Calculated properties

Ti cluster with 5 atoms on Cu(111), lowest flat-lying form by r²SCAN+rVV10 → shortest Ti-Ti internuclear distance in the cluster 2.57 angstrom, shortest adsorbate–Cu(surface) distance 2.50 angstrom, Bader charge transfer from the cluster to the support (positive when the cluster loses electrons) 2.88 e, Hirshfeld net spin population N↑ − N↓ of the cluster 0.0 μB, cluster adhesion energy referenced to the unrelaxed gas-phase cluster in its supported shape (positive means bound) 11.83 eV
hydroxyl-terminated α-Al2O3(0001) (15.3 μ-OH/nm²), band of the O-H stretch of hydrogen-bonded OH bonded to two Al (one mode per cell) at the reacting site before the step O-H* + Hf(OMe)4 → O-Hf(OMe)3* + MeOH, 1.4 nm² cell by rev-vdW-DF2 (remark: not checked against measurements) → IR intensity per cell from the dynamic dipole normal to the surface 0.3 km/mol
adsorbed HBr on a bare β-Si3N4 (0001) surface, coverage 0.67 per nm², intact by ωB97M-V//r²SCAN+rVV10 (remark: not checked against measurements; the surface is metastable, as it has a lower form; at best metastable, as a reacted form is lower in r2SCAN+rVV10) → adsorption energy E_ads (negative = exothermic) -0.83 eV
amorphous InGaZnO_x (In/Ga/Zn molar ratio 2/3/1), Ga atom (neighbours O at 1.82, 1.84 and 1.87 Å; nearest metal Zn at 3.10 Å; 1.91 Å from the defect) with the most spin in its sphere at an O vacancy (charge +1; the missing O was bonded to 2 In and 2 Ga; nearest metals Ga at 1.9 Å, In at 2.3 Å, Ga at 2.5 Å, In at 2.8 Å and In at 3.6 Å) by r²SCAN (remark: not checked against measurements; a learned potential made the glass; it may ionize in a larger cell; this method's Ga and In couplings were 30 to 70% too small in two measured radicals; the isotropic part lacks core polarization; this form is never the stable one in HSE06) → isotropic component of the ⁶⁹Ga hyperfine coupling tensor 1752 MHz, smallest-magnitude principal value of the ⁶⁹Ga hyperfine tensor 1688 MHz, intermediate-magnitude principal value of the ⁶⁹Ga hyperfine tensor 1689 MHz, ⁶⁹Ga hyperfine principal value (largest in magnitude) 1880 MHz